Simulation summary

We ran r2SCAN on Ti4Ge3Si [P21/m] and found that its elongation ratio of the Wulff shape is 1.15, its flatness of the minimum-surface-energy crystal shape is 1.04, its percentage area of the main crystallographic form in the equilibrium habit is 44 %, its weighted surface energy of the Wulff shape is 1.40 J m-2, its formation energy of a 5 nm nanoparticle is -0.482 eV/atom and its ECS sphericity is 0.90.

We ran r2SCAN+rVV10 on Ir$_{3}$Si$_{2}$Th [P6/mmm] and found that its density is 14.51 g/cm^3, its E$_{hull}$ (compound itself excluded from the hull) is 53 meV atom⁻¹, its cohesive energy per atom is 7.45 eV/atom and its Fermi-level density of states is 0.31 per eV per atom.